With r²SCAN+rVV10 with HSE06 band edges, we obtain for the 2D heterostructure MoTeS/HgI₂ (remark: this method failed a lab check: barrier for holes) a hole barrier from the lower sheet into the upper of -0.220 eV.
With r²SCAN+rVV10 with HSE06 band edges, we obtain for the 2D heterostructure WSi₂N₄/MoTeSe (remark: this method failed a lab check: barrier for holes) a hole barrier from the lower sheet into the upper of -0.054 eV.
Calculations on HfSe2 on ZrS2 with r²SCAN+rVV10 with HSE06 band edges (remark: this method failed a lab check: barrier for holes) yield a hole barrier from the lower sheet into the upper of -1.096 eV.
Calculations on the 2D heterostructure InSe/ZrNI with r²SCAN+rVV10 with HSE06 band edges (remark: this method failed a lab check: barrier for holes) yield a hole barrier from the lower sheet into the upper of 1.049 eV.
With r²SCAN+rVV10 with HSE06 band edges, we obtain for ZrSeS on antimonene (remark: unreliable, as it has next to no gap; this method failed a lab check: barrier for holes) a hole barrier from the lower sheet into the upper of 1.176 eV.
Calculations on the 2D heterostructure MoTe₂/GeSe with r²SCAN+rVV10 with HSE06 band edges (remark: this method failed a lab check: barrier for holes) yield a hole barrier from the lower sheet into the upper of 0.120 eV.
With r²SCAN+rVV10 with HSE06 band edges, we obtain for the 2D heterostructure MoTeS/CdI₂ (remark: this method failed a lab check: barrier for holes) a hole barrier from the lower sheet into the upper of -0.452 eV.
With r²SCAN+rVV10 with HSE06 band edges, we obtain for the 2D heterostructure ZrSeS/MoTeS (remark: this method failed a lab check: barrier for holes) a hole barrier from the lower sheet into the upper of 0.002 eV.
With r²SCAN+rVV10 with HSE06 band edges, we obtain for SnS on WSTe (remark: this method failed a lab check: barrier for holes) a hole barrier from the lower sheet into the upper of 0.415 eV.
Calculations on the 2D heterostructure phosphorene/SnSe₂ with r²SCAN+rVV10 with HSE06 band edges (remark: unreliable, as it has next to no gap; this method failed a lab check: barrier for holes) yield a hole barrier from the lower sheet into the upper of -0.971 eV.
Calculations on the 2D heterostructure Mo₀.₅W₀.₅Se₂/HfS₂ with r²SCAN+rVV10 with HSE06 band edges (remark: this method failed a lab check: barrier for holes) yield a hole barrier from the lower sheet into the upper of -1.415 eV.